First-principles data

Q: What does DFT (PBE) give for MgCd2HgSe4 (Pmm2) (+1.5% uniaxial strain along [010])?
A: The longest Hg–neighbour distance in the first coordination sphere is 2.720 Å and the mean transverse normal strain is -0.510 %.

Q: What does HSE06@PBE give for In2Al5PAs6 (Cm)?
A: The calculated minimum direct band gap is 1.933 eV.

Q: What does PET-MAD-S 1.6 (machine-learned potential) give for GeBiSbS4 (R3m) (remark: doubtful: it includes the strain energy of another functional's geometry)?
A: The enthalpy of formation is -0.29 eV atom⁻¹.

Task: estimate the DFT (PBEsol) result for ordered Sn0.75Ge0.25O2 (P2).
Answer: lattice constant a 4.650 Å, length of lattice vector b 5.653 Å, unit-cell edge length c 5.140 Å, crystal density 6.845 g/cm3, average nearest-neighbor distance 1.964 Å and conventional-cell β 91.31 deg

Q: What does PBE+D3(BJ) give for orthorhombic silicon(IV) sulfide?
A: The Voigt–Reuss–Hill shear modulus is 7.69 GPa and the VRH-averaged elastic modulus E is 20.00 GPa.

Q: What does PBE+D3 give for Ge3N4 (I-43d) (remark: doubtful: it includes the strain energy of another functional's geometry)?
A: The enthalpy of formation is -0.07 eV atom⁻¹.
Experiment gives Ge3N4 (phase not stated) a formation enthalpy of -15.1 kcal/mol (298 K).

Task: estimate the DFT (PBE) result for cubic tricesium antimonide (Fm-3m) (+0.8% biaxial strain in the (110) plane).
Answer: lowest Γ-point phonon frequency excluding acoustic modes (imaginary reported as negative) 31.08 cm-1

Q: What does GFN1-xTB (tight binding) give for InGa4AlN6 (P3m1) (-3% uniaxial strain along [0001])?
A: The atomic volume is 13.3 Å³ per atom.

Q: What does GFN1-xTB (tight binding) give for hexagonal diamond elemental silicon?
A: The lowest Γ-point phonon frequency excluding acoustic modes (imaginary reported as negative) is 90.01 cm-1.

Q: What does r2SCAN meta-GGA give for Y3Si6N11 (P4bm) (at 4.5 GPa)?
A: The CBM effective mass is 1.91 m0.

Q: What does r2SCAN meta-GGA give for hafnium(IV) carbide (HfC) (P6_3mc)?
A: The crystal density is 10.16 g/cm3, the average nearest-neighbor distance is 2.152 Å, the lattice constant a is 3.640 Å, the unit-cell edge length c is 10.85 Å and the average distance from the Hf site to its 4 nearest neighbors is 2.170 Å.
Experiment gives HfC (Fm-3m) a density of 12.7 g/cm³ (ceramic, 298 K).

Task: estimate the GFN1-xTB (tight binding) result for ordered Ga0.75Al0.25N (P3m1) (+3% biaxial strain in the (0001) plane, other dimensions held).
Answer: lowest Γ-point phonon frequency excluding acoustic modes (imaginary reported as negative) 71.75 cm-1

Q: What does DFT (PBEsol) give for ordered In0.75Ga0.125Al0.125N (P3m1) (-4.5% uniaxial strain along [0001])?
A: The mean transverse normal strain is 1.313 %.

Q: What does PET-MAD-S 1.6 (machine-learned potential) give for HfWC2 (R-3m) (-1.2% biaxial strain in the (11-20) plane)?
A: The strain energy per atom is 5.012 meV per atom and the half-trace of the in-plane stress tensor (compression negative) is -6.167 GPa.

Q: What does WC give for Sr2PbZrO6 (Fm-3m)?
A: The atomic volume is 14.7 Å³ per atom.

Task: estimate the r2SCAN+rVV10 result for PbBr2 (R-3m) (remark: without LO-TO splitting).
Answer: highest phonon wavenumber at q = 0 (without LO–TO splitting) 124 cm-1